Calculated properties

Task: estimate the r2SCAN meta-GGA result for MgO in Fm-3m (in shear on (111) along [11-2], other stresses relaxed) (remark: past the first instability in r2SCAN).
Answer: shear force per unit deformed area at 21% shear strain 23.5 GPa, shear force per unit deformed area at 24.5% shear strain 25.8 GPa, shear force per unit deformed area at 28% shear strain 27.7 GPa, shear force per unit deformed area at 31.5% shear strain 28.9 GPa, shear force per unit deformed area at 35% shear strain 29.8 GPa and shear force per unit deformed area at 38.5% shear strain 30.1 GPa